Calculated properties

Compound; Space group; System; Functional; Remark; Result; observed
Ti3In; Pmmn; (001) facet, film 10.5 angstroms in thickness; r2SCAN+rVV10; -; density of states within about 0.2 eV of the Fermi level 1.023 states/eV per atom; -
Ba2SeH2; P-3m1; (10-11) surface, 17.3 Å film; SCAN+rVV10; -; ionization energy 3.07 eV; -
Co2Hf3Si4; C2/m; -; DFT-PBEsol; -; formation energy -0.83 eV per atom; -
Zr3TiVN5; Imm2; -; DFT-r2SCAN; not the ground state; "density of states within about 0.2 eV of the Fermi level 0.396 states/eV per atom; spin polarisation near the Fermi level 22.53 %; largest spin moment on one atom 1.967 μB"; -
Zr3Ti2N5; Immm; (010) facet, film 4.4 angstroms in thickness; DFT-HSE06; doubtful: it includes the strain energy of another functional's geometry; surface energy 1.49 J/m²; -
Ca2In; Pnma; (010) facet, film 5.3 angstroms in thickness; rev-vdW-DF2; doubtful: it includes the strain energy of another functional's geometry; surface energy 0.65 J/m²; -
KCuTe; P63/mmc; (11-20) surface, 11.0 Å film; DFT-HSE06; -; electron affinity 2.31 eV; -
3R beta-CuCNS; R3m; -; DFT-r2SCAN; -; "lattice constant a 3.788 Å; lattice constant c 16.38 Å"; a = 3.856, c = 16.453 Å (β, 3R, single crystal, X-ray diffraction)
In2ZrF6; C2/m; (010) facet, film 11.6 angstroms in thickness; DFT-r2SCAN; -; ionization energy 6.32 eV; -
In2AlGa5B2P10; Cm; -; DFT-PBEsol; -; "density 4.008 g/cm³; mean distance to the nearest neighbour 2.258 Å; lattice constant a 31.36 Å; lattice constant b 3.791 Å; lattice constant c 6.545 Å; β of the conventional cell 94.08 °"; -
Mg2Pb3S4Se; R-3m; (11-20) facet, film 4.0 angstroms in thickness; DFT-PBEsol; -; electron affinity 2.91 eV; -
RbO4I; I41/a; (100) surface, 9.0 Å film; DFT-r2SCAN; -; electron affinity 4.81 eV; -
CsI2Br; Pnma; (010) surface, 13.1 Å film; TM; -; ionization energy 5.84 eV; -
SnSi2Ge3; P21; neutral Sn antisite on the Si site (site 2 of 2), supercell size: 24 atoms; DFT-r2SCAN; -; "mean outward shift of the defect site's first shell of neighbours 0.154 Å; largest shift of a host atom 0.203 Å"; -
In3AlN4; R-3m; (11-20) facet, film 4.8 angstroms in thickness; DFT-HSE06; -; calculated band gap 0.00 eV; -
Hf2MoZn2; Cmmm; (100) facet, film 5.4 angstroms in thickness; r2SCAN+SOC; -; density of states within about 0.2 eV of the Fermi level 0.903 states/eV per atom; -
CoPtCu4Al; Pm; -; DFT-PBEsol; -; calculated band gap 0.00 eV; -
BaTa2O6; P-31m; -; DFT-r2SCAN; doubtful; electron effective mass 2.24 electron masses; -
trirutile MgTa2O6; -; Mn substitutional on Mg, 1 of 4 replaced; PBEsol+DMFT; -; "largest lasting moment of a d shell in the paramagnet 4.800 μB; largest instantaneous moment of a d shell 4.821 μB"; -
NbTe2; P63/mmc; -; OFR2; -; density of states within about 0.4 eV of the Fermi level 0.666 states/eV per atom; -
TaW3N4; P-6m2; (11-20) surface, 7.2 Å film; DFT-HSE06; -; work function 4.70 eV; -
PuAs; Fm-3m; (110) facet, film 12.2 angstroms in thickness; PET-OMat-S (machine-learned potential); -; surface energy 1.25 J/m²; -
Sc5ZrP6; C2/m; -; DFT-HSE06; -; calculated band gap 0.00 eV; -
Hf5MnFe4; P4/mmm; -; DFT-r2SCAN; -; "lattice constant a 3.126 Å; lattice constant c 15.69 Å; density 12.69 g/cm³; mean distance to the nearest neighbour 2.700 Å; shortest distance between two atoms 2.686 Å"; -
Mg2LaPt2; I4/mmm; -; DFT-PBEsol; -; bulk modulus 92 GPa; -
Ba3Au4; -; slab cut parallel to the (010) plane, thickness ≈ 12 Å; DFT-PBEsol; -; work function 2.72 eV; -
Y2AuZn3Ga4; C222; Al substitutional on Ga (site 1 of 3), 1 of 12 replaced; DFT-r2SCAN; -; substitution energy 0.04 eV; -
CsCl-type NiAl; -; Ta substitutional on Ni, 1 of 16 replaced; DFT-HSE06; -; substitution energy 2.96 eV; -
Mg3MnN3; P3; neutral Mg antisite on the Mn site, supercell size: 42 atoms; PBEsol+DMFT; -; "largest lasting moment of a d shell in the paramagnet 2.179 μB; largest instantaneous moment of a d shell 2.603 μB"; -
Ta2MoPd; P4/mmm; -; HISS; -; density of states within about 0.4 eV of the Fermi level 0.616 states/eV per atom; -
Sr2CaAg3; P-3m1; (10-10) facet, film 13.9 angstroms in thickness; DFT-r2SCAN; -; surface energy 0.64 J/m²; -
Ca2Pt7CuP3; I-4m2; neutral vacancy on the Ca sublattice, supercell size: 26 atoms; DFT-PBEsol; -; density of states within about 0.4 eV of the Fermi level 0.476 states/eV per atom; -